amorphous InGaZnO4, O atom (bonded to 2 In and 1 Ga; 2.93 Å from the defect) at an O vacancy (charge 0; the missing O was bonded to 1 In and 3 Ga; nearest metals Ga at 1.8 Å, Ga at 2.3 Å, Ga at 2.3 Å, In at 2.4 Å and Ga at 3.6 Å) by r²SCAN (remark: not checked against measurements; a learned potential made the glass; it may ionize in a larger cell; with the core hole its sign may differ) → initial-state O 1s binding-energy shift (relative to its element's mean in the defect-free film) -0.24 eV, initial-state O 1s binding-energy shift (relative to the same atom without the defect) -0.09 eV
amorphous SiO₂ surface bearing 1.4 free OH groups per square nanometer, etch step (*O)2SiF2 + Cl2(g) → (*O)SiClF2 + *OCl (Cl2 breaking the Si-O back bond; once the site has reacted with 1 HF), 1.45 nm² slab cell, reaction at the Si with starting bonds of 1.58 and 1.58 Å to F and 1.59 and 1.60 Å to O, of which the 1.59 Å one is cleaved by HSE06-D3(BJ)//r²SCAN+rVV10 with a CCSD(T) cluster correction (remark: r2SCAN+rVV10 missed its lab check on barriers; a lower path may exist; one patch of a glass that a learned potential made; one site of one small amorphous model; the surface is metastable, as it has a lower form) → activation barrier (from the adsorbed state) 3.63 eV, transition-state energy (relative to the separated reactants) 3.24 eV, reverse barrier 1.94 eV, overall barrier (largest rise from any state to a later one) 3.63 eV